Computed values

## Ba3GaN3 (No. 62), temperature: 900, bands: hse06, carriers: electrons, doping: 19
strained cells' levels (r2SCAN, without spin-orbit coupling) results
deformation potential constant E1 for electrons: 2.4 eV

## Gd2W2MoO12 (No. 19)
HSE06 results
calculated minimum direct band gap: 5.86 eV
crystallographic density Dx: 4.08 g/cm3
formation energy ΔEcp relative to the most competing phases: -20 meV/atom

## beta-SnWO4
r2SCANh results
static εr: 13.9

## ZnW2O6 (No. 14)
r2SCAN results
crystallographic density Dx: 8.85 g/cm3
cohesive energy (E_coh): 5.92 eV per atom

## RePt2 (No. 194)
r2SCAN results
shear modulus: 92 GPa
Young modulus: 250 GPa

## Sr3RuO5 (No. 123), double counting: following, bands: r2scan, kelvin: 600, wavelength: 633
r2SCAN+DMFT at 600 K with no U on the anions, paramagnetic results
lowest plasmon energy ħω_p from DMFT (highest-conductivity or averaged polarization): 1.53 eV

## Hf2B2Bi (P-6m2)
r2SCAN results
bulk elastic modulus: 150 GPa

## Ni3Ga3Si4 (No. 229)
r2SCAN results
net magnetic moment μ: 0.00 Bohr magnetons per atom

## Zr7TiNb8O24N8 (No. 1)
HSE06 results
optical dielectric constant: 6.37
minimum optical phonon frequency at q = 0: 104 1/cm
frequency of the highest optical mode at the Γ point (LO–TO splitting included): 839 1/cm

## Cu3Au (I4/mmm)
r2SCAN results
net magnetic moment μ: 0.00 Bohr magnetons per atom

## SrZnAsH (No. 156), temperature: 300, grain: 50
Boltzmann equation in PET-MAD, on a structure that the potential relaxed and DFT didn't results
coherence fraction κC/κL at 300 K (MLIP, BTE): 2.23 %
fraction of the scattering of heat-carrying phonons arising from four-phonon (4ph) processes at 300 K in a Boltzmann transport calculation with a machine learning interatomic potential (MLIP): 15.5 %
phonon mean free path at 50% cumulative lattice thermal conductivity at 300 K (BTE, machine-learning potential): 19.6 nm
a-axis lattice thermal conductivity at 300 K (BTE, machine-learned potential): 5.03 W m⁻¹ K⁻¹
b-axis lattice thermal conductivity at 300 K (machine-learned interatomic potential, phonon BTE): 5.03 W m⁻¹ K⁻¹
lattice thermal conductivity along the c axis at 300 K (BTE, MLIP): 3.46 W m⁻¹ K⁻¹

## WRe2Al (No. 225)
r2SCAN results
net magnetic moment μ: 0.00 Bohr magnetons per atom

## BiWSbO6 (No. 29)
r2SCAN+rVV10 results
V/N: 13.4 Å³ per atom

## HfO2 (No. 60)
HSE06 results
calculated minimum direct band gap: 6.47 eV
experiment: HfO2 (phase not stated): smallest direct gap = 5.9 eV

## MgBi2 (I4122)
HSE06 results
calculated minimum direct band gap: 0.63 eV

## AlSi2C2N (No. 160)
HSE06 results
calculated minimum direct band gap: 4.69 eV